In3PAs2(100) surface (space group No. 44), film thickness 6.4 Å / r2SCAN / VBM depth below vacuum 5.22 eV
Ta2Mo3S5Se5 (space group P1), Cr substituting for Mo (next to 4 S and 2 Se), 1 in 6 / rVV10 / ΔE_sub 0.81 eV
BaSrSeTe(11-20) surface (space group No. 160), film thickness 4.6 Å / PET-OMAD-S (machine-learned potential) / surface energy 0.48 J/m2
SrOs2O6 (space group P-31m), (10-11) surface, 6.8 Å film / r²SCAN+D3(BJ) / surface energy 0.85 J/m2
chalcopyrite-type zinc silicon diphosphide, iron substituting for silicon (FeSi), on 1 of 8 sublattice sites / SCAN+rVV10 (remark: doubtful: it includes the strain energy of another functional's geometry) / ΔE_sub 1.92 eV
antiperovskite Ba3SnO (space group Pm-3m), P substituting for Sn, 1 in 7 / r2SCAN / ΔE_sub 0.15 eV
BaIrNiAs2 (space group I-4m2) / MACE-MPA-0 (machine-learned potential) (remark: without LO-TO splitting) / highest phonon wavenumber at q = 0 (without LO–TO splitting) 210 cm^-1
In2GaPAs2 (space group P1), neutral Ga vacancy, 36-atom cell, from the pure elements / LDA (remark: doubtful: it includes the strain energy of another functional's geometry) / formation energy 3.72 eV
AgAu3O4 (space group No. 2) / PBEsol (remark: doubtful: it relaxed to a cell whose proportions differ from the given one's by over 8%) / cell volume per atom 15.6 Å³ per atom
ZrIrCuAl (space group F-43m), (110) surface, 6.6 Å film / HSE06 (remark: doubtful: it includes the strain energy of another functional's geometry) / surface energy 1.71 J/m2
BaAl2S2Se2 (space group No. 66), arsenic substituting for sulfur (AsS), on 1 of 8 sublattice sites / r²SCAN+D4 / ΔE_sub 3.09 eV
Zr2InAl (space group No. 139) / r²SCAN+rVV10 / electronic DOS in a window of about ±0.4 eV centered on the Fermi energy 0.614 states/eV per atom